Computed values

Compound & Space group & Theory & Remark & Mixing enthalpy with respect to P4/mmm BaNb4O6 and P4/mmm BaTa4O6 [meV atom⁻¹] \\
\hline
BaTaNb3O6 & No. 139 & vdW-DF-C09 & doubtful: it includes the strain energy of another functional's geometry & -7.941 \\